Rh, external pressure of 15 GPa | DFT-LDA | near-Fermi-level density of states (DOS, window half-width ≈ 0.2 eV): 1.220 states/eV per atom | average Fermi velocity: 6.460 10⁵ m/s
PdPt3GeSi3 (space group Pm), ε_biax = +3% in the (010) plane, all other strains zero | GGA-PBEsol | near-Fermi-level density of states (DOS, window half-width ≈ 0.2 eV): 0.271 states/eV per atom | strain energy: 30.45 meV/atom | average in-plane normal stress (+ tensile, − compressive): 9.690 GPa
Ti2Hf2C3N (space group R-3m), +2% (0001) biaxial strain | RPBE | near-Fermi-level density of states (DOS, window half-width ≈ 0.2 eV): 0.157 states/eV per atom | strain energy: 15.07 meV/atom | average in-plane normal stress (+ tensile, − compressive): 10.12 GPa
ordered Hf0.5Ti1.5N (space group Amm2), -0.5% axial strain in the [010] direction | GGA-PBEsol | near-Fermi-level density of states (DOS, window half-width ≈ 0.2 eV): 0.475 states/eV per atom | strain energy: 0.406 meV/atom | uniaxial stress σ (positive in tension): -1.803 GPa
Bi (space group I41/amd) | WC | near-Fermi-level density of states (DOS, window half-width ≈ 0.2 eV): 0.526 states/eV per atom | average Fermi velocity: 14.75 10⁵ m/s
Al6Cu2Pt (space group I4/mmm), external pressure of 3 GPa | DFT-LDA | near-Fermi-level density of states (DOS, window half-width ≈ 0.2 eV): 0.291 states/eV per atom
NiCo7 (space group Pmm2), +0.75% (001) biaxial strain | r²SCAN | near-Fermi-level density of states (DOS, window half-width ≈ 0.2 eV): 0.800 states/eV per atom | spin polarisation in the vicinity of the Fermi level: -70.20 % | largest on-site spin moment: 1.846 Bohr magnetons | strain energy: 1.248 meV/atom | average in-plane normal stress (+ tensile, − compressive): 2.491 GPa
WCeBa2S6 (space group P4/mmm) | GGA-PBEsol (remark: doubtful) | near-Fermi-level density of states (DOS, window half-width ≈ 0.2 eV): 0.479 states/eV per atom
TaHf (space group P-3m1) | GGA-PBEsol | near-Fermi-level density of states (DOS, window half-width ≈ 0.2 eV): 1.495 states/eV per atom | average Fermi velocity: 3.071 10⁵ m/s
MnFePtNi5 (space group P4/mmm) | BLYP | near-Fermi-level density of states (DOS, window half-width ≈ 0.2 eV): 0.743 states/eV per atom | spin polarisation in the vicinity of the Fermi level: -37.59 % | largest on-site spin moment: 3.191 Bohr magnetons
SnZnS2 (space group P4mm) | r²SCAN (remark: doubtful) | near-Fermi-level density of states (DOS, window half-width ≈ 0.2 eV): 0.112 states/eV per atom
Ti3P2S3 (space group P-62m), -1% (0001) biaxial strain | GGA-PBE | near-Fermi-level density of states (DOS, window half-width ≈ 0.2 eV): 0.297 states/eV per atom | strain energy: 3.295 meV/atom | average in-plane normal stress (+ tensile, − compressive): -3.038 GPa
Li3SeS2 (space group P4/mmm), at 20 GPa | GGA-PBE | near-Fermi-level density of states (DOS, window half-width ≈ 0.2 eV): 0.232 states/eV per atom
CdSiS3, two-dimensional crystal | rev-vdW-DF2 | near-Fermi-level density of states (DOS, window half-width ≈ 0.2 eV): 0.326 states/eV per atom
Cd4SSeTe2 (space group Pmm2) | GGA-PBE | near-Fermi-level density of states (DOS, window half-width ≈ 0.2 eV): 0.229 states/eV per atom
A15 Cr3Ge, -2% (001) biaxial strain | r²SCAN | near-Fermi-level density of states (DOS, window half-width ≈ 0.2 eV): 0.716 states/eV per atom